First-principles data

According to r2SCAN+rVV10, an M-phase (P21/c) ZrO2 (111) film with 5 layers of metal ions and vacuum on both sides (with 3 NH3 taken up on each face per 49 Å² cell) (remark: not checked against measurements) has an average M–NH3 bond length for surface NH3 coordinated to 1 cation of 2.42 Å, an average q_Bader of surface NH3 bound to 1 cation of 0.03 e, an average bond length of 2-fold coordinated surface O of 2.06 Å, an average Bader charge on surface O atoms bonded to 2 cations of -1.31 e, an average bond length of 3-fold coordinated surface O of 2.15 Å and an average Bader charge on surface O atoms bonded to 3 cations of -1.33 e. According to r2SCAN+rVV10, an M-phase (P21/c) HfO2 (111) film with 5 layers of metal ions and vacuum on both sides (with 1 NH3 taken up on each face per 49 Å² cell) (remark: not checked against measurements) has an average M–NH3 bond length for surface NH3 coordinated to 1 cation of 2.30 Å, an average q_Bader of surface NH3 bound to 1 cation of 0.08 e, an average bond length of 2-fold coordinated surface O of 2.02 Å, an average Bader charge on surface O atoms bonded to 2 cations of -1.29 e, an average bond length of 3-fold coordinated surface O of 2.14 Å and an average Bader charge on surface O atoms bonded to 3 cations of -1.33 e.